compound & symmetry & functional & remark & result \\
\hline
orthorhombic BaCuSbSe$_3$ & Cmcm, orthorhombic & HSE06 & - & calculated E$_g$ 1.16 eV \\
trigonal ordered GeBr$_{0.5}$Cl$_{1.5}$ & P3m1, trigonal & optB86b-vdW, at 0 K, by one route & - & spontaneous polarization 0.1 μC/cm² \\
orthorhombic SbOI & Pnma, orthorhombic & r2SCAN+rVV10 & without LO-TO splitting & highest Γ-point phonon frequency 582 1/cm \\
tetragonal TiNb$_2$B$_2$ & P4/mbm, tetragonal & PBE & - & total magnetic moment per atom 0.00 Bohr magnetons per atom \\